According to r²SCAN, Ru-99 Moessbauer spectrometry of hexagonal TiRuC (P-62m, no. 189) has a Ru Mössbauer shift δ (w.r.t. Ru metal) of -0.23 mm/s, a quadrupolar coupling constant at the Ru nucleus of 0.26 mm/s, a V_zz(Ru) of 3.37 ×10²¹ V/m² and an asymmetry parameter of the electric field gradient at Ru of 0.05. According to r²SCAN, the 99Ru Mössbauer spectrum of Sr3Cu2RuO9 (P-3m1) has a Ru Mössbauer shift δ (w.r.t. Ru metal) of 0.26 mm/s, a quadrupolar coupling constant at the Ru nucleus of 0.06 mm/s, a V_zz(Ru) of 0.77 ×10²¹ V/m² and an asymmetry parameter of the electric field gradient at Ru of 0.00. According to r²SCAN, the 99Ru Mössbauer spectrum of RuIr2Zn (P4/mmm) has a Ru Mössbauer shift δ (w.r.t. Ru metal) of -0.10 mm/s, a quadrupolar coupling constant at the Ru nucleus of -0.31 mm/s, a V_zz(Ru) of -4.04 ×10²¹ V/m² and an asymmetry parameter of the electric field gradient at Ru of 0.00. At the r²SCAN level, the 99Ru Mössbauer spectrum of KRu2O8 (C2/m) shows a Ru Mössbauer shift δ (w.r.t. Ru metal) of 0.92 mm/s, a quadrupolar coupling constant at the Ru nucleus of -0.21 mm/s, a V_zz(Ru) of -2.70 ×10²¹ V/m² and an asymmetry parameter of the electric field gradient at Ru of 0.27. At the r²SCAN level, Ru-99 Moessbauer spectrometry of orthorhombic Mg2CoRuGe2 (Ibam, no. 72) shows a Ru Mössbauer shift δ (w.r.t. Ru metal) of -0.41 mm/s, a quadrupolar coupling constant at the Ru nucleus of 0.58 mm/s, a V_zz(Ru) of 7.52 ×10²¹ V/m² and an asymmetry parameter of the electric field gradient at Ru of 0.78. At the r²SCAN level, the 99Ru Mössbauer spectrum of NiRu2Rh2 (C2/c) shows a Ru Mössbauer shift δ (w.r.t. Ru metal) of -0.03 mm/s, a quadrupolar coupling constant at the Ru nucleus of -0.15 mm/s, a V_zz(Ru) of -1.89 ×10²¹ V/m² and an asymmetry parameter of the electric field gradient at Ru of 0.63. According to r²SCAN, Ru-99 Moessbauer spectrometry of hexagonal CaRu2Zn3 (P6/mmm, no. 191) has a Ru Mössbauer shift δ (w.r.t. Ru metal) of -0.40 mm/s, a quadrupolar coupling constant at the Ru nucleus of -0.67 mm/s, a V_zz(Ru) of -8.68 ×10²¹ V/m² and an asymmetry parameter of the electric field gradient at Ru of 0.00. At the r²SCAN level, Ru-99 Moessbauer spectrometry of monoclinic RuO(SO4) (C2/c, no. 15) shows a Ru Mössbauer shift δ (w.r.t. Ru metal) of -0.41 mm/s, a quadrupolar coupling constant at the Ru nucleus of 0.45 mm/s, a V_zz(Ru) of 5.84 ×10²¹ V/m² and an asymmetry parameter of the electric field gradient at Ru of 0.97. According to r²SCAN, Ru-99 Moessbauer spectrometry of trigonal EuRuTeO6 (P-31c, no. 163) has a Ru Mössbauer shift δ (w.r.t. Ru metal) of -0.40 mm/s, a quadrupolar coupling constant at the Ru nucleus of -0.99 mm/s, a V_zz(Ru) of -12.7 ×10²¹ V/m² and an asymmetry parameter of the electric field gradient at Ru of 0.59. According to r²SCAN, Ru-99 Moessbauer spectrometry of orthorhombic YbRu2Al10 (Cmcm, no. 63) has a Ru Mössbauer shift δ (w.r.t. Ru metal) of -0.32 mm/s, a quadrupolar coupling constant at the Ru nucleus of 0.22 mm/s, a V_zz(Ru) of 2.89 ×10²¹ V/m² and an asymmetry parameter of the electric field gradient at Ru of 0.47. According to r²SCAN, Ru-99 Moessbauer spectrometry of cubic ScCoRuIn (F-43m, no. 216) has a Ru Mössbauer shift δ (w.r.t. Ru metal) of -0.40 mm/s, a quadrupolar coupling constant at the Ru nucleus of -0.07 mm/s, a V_zz(Ru) of -0.88 ×10²¹ V/m² and an asymmetry parameter of the electric field gradient at Ru of 0.00. According to r²SCAN, Ru-99 Moessbauer spectrometry of cubic ZrRuIrAl (F-43m, no. 216) has a Ru Mössbauer shift δ (w.r.t. Ru metal) of -0.43 mm/s and a quadrupolar coupling constant at the Ru nucleus of 0.00 mm/s. According to r²SCAN, Ru-99 Moessbauer spectrometry of tetragonal MgCoRu2C (P4/mmm, no. 123) has a Ru Mössbauer shift δ (w.r.t. Ru metal) of -0.36 mm/s, a quadrupolar coupling constant at the Ru nucleus of 0.76 mm/s, a V_zz(Ru) of 9.81 ×10²¹ V/m² and an asymmetry parameter of the electric field gradient at Ru of 0.74. At the r²SCAN level, Ru-99 Moessbauer spectrometry of monoclinic La8Ru2Rh3 (C2/m, no. 12) shows a Ru Mössbauer shift δ (w.r.t. Ru metal) of 0.16 mm/s, a quadrupolar coupling constant at the Ru nucleus of -0.38 mm/s, a V_zz(Ru) of -4.93 ×10²¹ V/m² and an asymmetry parameter of the electric field gradient at Ru of 0.14. At the r²SCAN level, Ru-99 Moessbauer spectrometry of tetragonal W5RuIr4 (P4/mmm, no. 123) shows a Ru Mössbauer shift δ (w.r.t. Ru metal) of 0.05 mm/s, a quadrupolar coupling constant at the Ru nucleus of -0.02 mm/s, a V_zz(Ru) of -0.20 ×10²¹ V/m² and an asymmetry parameter of the electric field gradient at Ru of 0.00. At the r²SCAN level, Ru-99 Moessbauer spectrometry of trigonal CoPtRuO6 (P-31c, no. 163) shows a Ru Mössbauer shift δ (w.r.t. Ru metal) of 0.07 mm/s, a quadrupolar coupling constant at the Ru nucleus of 0.34 mm/s, a V_zz(Ru) of 4.42 ×10²¹ V/m² and an asymmetry parameter of the electric field gradient at Ru of 0.00. According to r²SCAN, Ru-99 Moessbauer spectrometry of orthorhombic Ti6Fe5Ru (Immm, no. 71) has a Ru Mössbauer shift δ (w.r.t. Ru metal) of 0.19 mm/s, a quadrupolar coupling constant at the Ru nucleus of 0.05 mm/s, a V_zz(Ru) of 0.60 ×10²¹ V/m² and an asymmetry parameter of the electric field gradient at Ru of 0.60. According to r²SCAN+rVV10, Ru-99 Moessbauer spectrometry of triclinic C8H7BrO2Ru (P-1, no. 2) has a Ru Mössbauer shift δ (w.r.t. Ru metal) of -0.26 mm/s, a quadrupolar coupling constant at the Ru nucleus of 0.83 mm/s, a V_zz(Ru) of 10.7 ×10²¹ V/m² and an asymmetry parameter of the electric field gradient at Ru of 0.67. At the r²SCAN level, Ru-99 Moessbauer spectrometry of tetragonal Ti2RuGa2 (P4/mbm, no. 127) shows a Ru Mössbauer shift δ (w.r.t. Ru metal) of -0.32 mm/s, a quadrupolar coupling constant at the Ru nucleus of 0.83 mm/s, a V_zz(Ru) of 10.7 ×10²¹ V/m² and an asymmetry parameter of the electric field gradient at Ru of 0.00. At the r²SCAN level, the 99Ru Mössbauer spectrum of NbNi4Ru (F-43m) shows a Ru Mössbauer shift δ (w.r.t. Ru metal) of -0.16 mm/s and a quadrupolar coupling constant at the Ru nucleus of 0.00 mm/s. At the r²SCAN level, Ru-99 Moessbauer spectrometry of orthorhombic SrRuIn4 (Cmcm, no. 63) shows a Ru Mössbauer shift δ (w.r.t. Ru metal) of -0.50 mm/s, a quadrupolar coupling constant at the Ru nucleus of -0.26 mm/s, a V_zz(Ru) of -3.33 ×10²¹ V/m² and an asymmetry parameter of the electric field gradient at Ru of 0.44. According to r²SCAN, the 99Ru Mössbauer spectrum of CaRuIrC2 (I-4m2) has a Ru Mössbauer shift δ (w.r.t. Ru metal) of -0.35 mm/s, a quadrupolar coupling constant at the Ru nucleus of 0.59 mm/s, a V_zz(Ru) of 7.68 ×10²¹ V/m² and an asymmetry parameter of the electric field gradient at Ru of 0.00. According to r²SCAN, Ru-99 Moessbauer spectrometry of tetragonal RuIr6Cu (P4/mmm, no. 123) has a Ru Mössbauer shift δ (w.r.t. Ru metal) of -0.16 mm/s, a quadrupolar coupling constant at the Ru nucleus of -0.04 mm/s, a V_zz(Ru) of -0.57 ×10²¹ V/m² and an asymmetry parameter of the electric field gradient at Ru of 0.00. According to r²SCAN, Ru-99 Moessbauer spectrometry of orthorhombic Tm3Ru2Ge3 (Cmcm, no. 63) has a Ru Mössbauer shift δ (w.r.t. Ru metal) of -0.37 mm/s, a quadrupolar coupling constant at the Ru nucleus of -0.47 mm/s, a V_zz(Ru) of -6.08 ×10²¹ V/m² and an asymmetry parameter of the electric field gradient at Ru of 0.55.